orthorhombic MgYCo<sub>2</sub>Cu<sub>2</sub> [Imm2] by WC (remark: doubtful: it includes the strain energy of another functional's geometry) => ΔE<sub>mix</sub> vs. F-43m MgYCu<sub>4</sub> and F-43m MgYCo<sub>4</sub> 32.11 meV/atom